Simulation summary

Q: What does ωB97M-V//ωB97X-D3(BJ) give for the gas-phase dissociation PH(NEtMe)2 → P(NEtMe)2 + H (remark: not checked against measurements)?
A: The dissociation energy at 0 K is 3.24 eV.

Task: estimate the CCSD(T)//ωB97X-D3(BJ) result for the gas-phase dissociation AcOtBu → (CH3)3COC(O)CH2 + H (parent molecule: tert-butyl acetate) (remark: not checked against measurements).
Answer: dissociation energy at 0 K 4.20 eV

Task: estimate the PBE0-D3(BJ)//ωB97X-D3(BJ) result for the gas-phase dissociation PMe2(NEtMe) → PMe2 + NEtMe (remark: not checked against measurements).
Answer: dissociation energy at 0 K 2.77 eV

Task: estimate the CCSD(T)//ωB97X-D3(BJ) result for the gas-phase dissociation C2F5CH=CH2 → CF3CFCHCH2 + F (parent molecule: 3,3,4,4,4-pentafluoro-1-butene) (remark: not checked against measurements).
Answer: dissociation energy at 0 K 4.46 eV

Task: estimate the r2SCAN-D4//ωB97X-D3(BJ) result for the gas-phase dissociation SiCl₃(hmds) → SiCl₃ + hmds (hmds: bis(trimethylsilyl)amido) (remark: not checked against measurements).
Answer: dissociation energy at 0 K 4.41 eV

Task: estimate the r2SCAN-D4//ωB97X-D3(BJ) result for the gas-phase dissociation MgCpPh → MgCp + Ph (remark: not checked against measurements).
Answer: dissociation energy at 0 K 2.85 eV

Q: What does CCSD(T)//ωB97X-D3(BJ) give for the gas-phase dissociation ZnMe(NC4H8) → Zn(NC4H8) + CH3 (ligand: pyrrolidino) (remark: not checked against measurements)?
A: The dissociation energy at 0 K is 3.31 eV.

Q: What does ωB97M-V//ωB97X-D3(BJ) give for the gas-phase dissociation LaCl3(thf) → LaCl2(thf) + Cl (thf: tetrahydrofuran) (remark: not checked against measurements)?
A: The dissociation energy at 0 K is 5.70 eV.

Q: What does ωB97M-V//ωB97X-D3(BJ) give for the gas-phase dissociation Ti(SiMe3)(OMe)3 → Ti(SiMe3)(OMe)2 + OCH3 (remark: not checked against measurements)?
A: The dissociation energy at 0 K is 4.33 eV.

Q: What does B2GP-PLYP-D3(BJ)//ωB97X-D3(BJ) give for the gas-phase dissociation NiF(iPr-amd) → Ni(iPr-amd) + F (iPr-amd: N,N'-diisopropylacetamidinato) (remark: not checked against measurements)?
A: The dissociation energy at 0 K is 4.57 eV.

Q: What does CCSD(T)//ωB97X-D3(BJ) give for the gas-phase dissociation GaF3(SMe2) → GaF2(SMe2) + F (remark: not checked against measurements)?
A: The dissociation energy at 0 K is 5.65 eV.

Task: estimate the ωB97M-V//ωB97X-D3(BJ) result for the gas-phase dissociation IrCp(NCMe) → Ir(NCMe) + Cp (NCMe: acetonitrile) (remark: not checked against measurements).
Answer: dissociation energy at 0 K 4.67 eV

Q: What does PBE0-D3(BJ)//ωB97X-D3(BJ) give for the gas-phase dissociation ScCl2(NMe2) → ScCl2 + NMe2 (remark: not checked against measurements)?
A: The dissociation energy at 0 K is 3.88 eV.

Q: What does ωB97M-V//ωB97X-D3(BJ) give for the gas-phase dissociation VH(vinyl)3 → V(vinyl)3 + H (remark: not checked against measurements)?
A: The dissociation energy at 0 K is 1.85 eV.

Task: estimate the B2GP-PLYP-D3(BJ)//ωB97X-D3(BJ) result for the gas-phase dissociation BH(tBu)2 → BH(tBu) + tBu (remark: not checked against measurements).
Answer: dissociation energy at 0 K 3.89 eV

Task: estimate the PBE0-D3(BJ)//ωB97X-D3(BJ) result for the gas-phase dissociation LaCl2(NHtBu) → LaCl(NHtBu) + Cl (remark: not checked against measurements).
Answer: dissociation energy at 0 K 5.27 eV